Calculated properties

r2SCAN run on Ru (P63/mmc), Ti-F pair (Ti on Ru's site and F off-centre on a vacant Ru site), 96-site supercell, 3.44 Å apart, on lattice sites 3.79 Å apart, sharing 2 host neighbours, F beside 3 Ru finished: shortest F-Ru interatomic distance = 2.15 Å, offset Δr(F) from the lattice site = 0.72 Å